1. Si-site P at the junction of amorphous Ti0.50(Si,Ge)0.50 with Si0.5Ge0.5 (sample no. 4, layer 3, site no. 2, local environment: 1 Ge, 3 Si): a tunnelling model on r2SCAN (VASP, relaxed) log10 of the specific contact resistivity in Ω·cm² -9.18
2. a Σ9(221) grain boundary in Ir with S in hole 2: PET-MAD (a learned potential) energy of segregation per defect -2.03 eV, grain boundary energy -0.299 J/m², excess volume per unit area 0.891 Å
3. oxygen on a monolayer of Al on V on Re(0001) at -2.5% strain: PET-MAD (a learned potential) E_ads(O) at 1/4 ML -5.53 eV, oxygen adsorption energy for the coverage step from 1/4 to 1/2 ML -5.14 eV, energy of adsorption of additional oxygen from 1/2 up to 1 monolayer coverage -5.66 eV, perpendicular O–substrate stretch at θ = 1/4 ML 423 cm^-1
4. Σ3 twist (110) grain boundary in Cu, second form, with its tight atom taken out: PET-MAD (a learned potential) energy of segregation per defect -0.566 eV, grain boundary energy 1.16 J/m², excess volume per unit area 0.309 Å
5. substitutional Sb on Si site 4 (1 Ti and 4 Si neighbors) in layer 2 of the a-Ti0.50Si0.50/Si interface (sample 15): a tunnelling model on HSE06 + SOC log10 of the specific contact resistivity in Ω·cm² -9.16
6. In for Si in plane 3 (site 1, with 4 Si as neighbours) at a contact of amorphous Ti0.33Si0.67 on Si, sample 4: r2SCAN (VASP, relaxed) segregation energy E_seg from the bulk -0.0634 eV, shift in the Schottky barrier for electrons 0.459 eV, added volume ΔV from the dopant 6.37 Å^3
7. O/Pd(111) at -4.5% strain: the mean of r2SCAN and BEEF-vdW E_ads(O) at 1/4 ML -1.05 eV, Φ(1/4 ML) − Φ(clean) 0.57 eV, swap energy of the two topmost layers of the oxygen-covered surface 0.00 eV atom⁻¹
8. a Σ17(334) grain boundary in Mo with its tight atom taken out: r2SCAN meta-GGA excess volume per unit area 0.218 Å, RA product 0.7243 fΩ m²
9. O/Re(0001) at -3% strain: HSE06 (our DFT code) E_ads(O) at 1/4 ML -3.51 eV, oxygen adsorption energy for the coverage step from 1/4 to 1/2 ML -3.48 eV, energy of adsorption of additional oxygen from 1/2 up to 1 monolayer coverage -3.27 eV, Φ(1/4 ML) − Φ(clean) 0.15 eV
10. B_Si at the a-Ti0.50Si0.50/Si contact (plane 5, site 2, 4 Si neighbours, sample 5): r2SCAN (VASP, relaxed) segregation energy E_seg from the bulk -0.49 eV, shift in the Schottky barrier for electrons 0.839 eV, added volume ΔV from the dopant -10.8 Å^3
11. O/Al(111) at +2% strain: HSE06 (VASP) E_ads(O) at 1/4 ML -4.21 eV, oxygen adsorption energy for the coverage step from 1/4 to 1/2 ML -4.79 eV, Φ(1/4 ML) − Φ(clean) 0.23 eV
12. Sn-on-Si substitution with 7 Ti and 1 Si neighbours in the film of the a-Ti0.50Si0.50-on-Si contact (site 7, sample 15): PET-MAD (a learned potential, unrelaxed) segregation energy E_seg from the bulk -0.338 eV
13. Si⁰→Si³⁺→O jump of antimony in Si(001)/SiO2 interface model B (entry 5: Si-Si distance 2.34 Å, Si-O-Si angle 137°) at an applied strain of +0.4%: HSE06 (CP2K, on relaxed structures) defect formation energy relative to the atom in c-Si 1.21 eV, migration barrier 1.56 eV
14. P hopping along Si³⁺-S(for O)-Si⁴⁺ at a Si(001)/SiO2 interface, model B (across 10: Si-O-Si 138°) with charge +1: PET-MAD (a learned potential) energy difference for the hop (final minus initial) 0.247 eV, migration barrier 0.247 eV
15. Σ17(410) grain boundary in Ir (structure 2) with Cl at interstitial site 1 and substitutional Cl at the large-volume site: LDA (SIESTA, on a learned potential's structure, single-ζ) RA product 0.8978 fΩ m²
16. Σ19(331) grain boundary in Cu with substitutional Si at the tight site: PET-MAD (a learned potential) energy of segregation per defect 0.256 eV, grain boundary energy 1.21 J/m², excess volume per unit area 1.13 Å
17. Ca hop via O–Si⁴⁺–O in a-SiO2 (model A, site 110, θ(Si–O–Si) = 150°, 144°, strain ε = +2.0%): HSE06 hybrid DFT defect formation energy relative to the atom in c-Si -0.771 eV, energy difference for the hop (final minus initial) -0.322 eV, migration barrier 2.02 eV
18. O adlayer on a monolayer Re film atop W on V(110) under an imposed strain of +3%: BEEF-vdW (Quantum ESPRESSO, free layers: 2, k points: 12, layers: 4) E_ads(O) at 1/4 ML -3.18 eV, oxygen adsorption energy for the coverage step from 1/4 to 1/2 ML -3.04 eV, energy of adsorption of additional oxygen from 1/2 up to 1 monolayer coverage -2.47 eV, Φ(1/4 ML) − Φ(clean) 0.19 eV, perpendicular O–substrate stretch at θ = 1/4 ML 501 cm^-1
19. oxygen on Hf(0001) at -4% strain: the mean of r2SCAN and BEEF-vdW E_ads(O) at 1/4 ML -6.07 eV, oxygen adsorption energy for the coverage step from 1/4 to 1/2 ML -5.78 eV, energy of adsorption of additional oxygen from 1/2 up to 1 monolayer coverage -5.01 eV, Φ(1/4 ML) − Φ(clean) -0.26 eV, perpendicular O–substrate stretch at θ = 1/4 ML 453 cm^-1, swap energy of the two topmost layers of the oxygen-covered surface 0.00 eV atom⁻¹
20. 2-fold supercell of a Σ5(210) boundary in cobalt with C occupying interstice 1 and P replacing the tightly packed host atom: PET-OMATPES (a learned potential, grain ang: 16, relaxed ang: 11) energy of segregation per defect -0.819 eV, grain boundary energy 0.565 J/m², excess volume per unit area 0.651 Å
21. Cu Σ5(310) grain boundary with substitutional S at the tight site: r2SCAN (our DFT code, on a learned potential's structure) RA product 0.7978 fΩ m²
22. S for Si in plane 1 (site 2, with 1 Ti, 3 Ge and 1 Si as neighbours) at a contact of amorphous Ti0.50(Si,Ge)0.50 on Si0.5Ge0.5, sample 1: PET-MAD (a learned potential, unrelaxed) segregation energy E_seg from the bulk -0.794 eV
23. Ru (10-11) GB with F and Si co-segregated to interstice 1 and the compressed substitutional site respectively: r2SCAN meta-GGA energy of segregation per defect -1.13 eV, grain boundary energy -2.18 J/m², excess volume per unit area 2.15 Å, RA product 1.053 fΩ m²
24. decomposition of (H3C)3Si–OCF2CF3 by loss of CF3COF: MP2 (Psi4) activation energy barrier 1.556 eV, energy of products relative to reactants 0.027 eV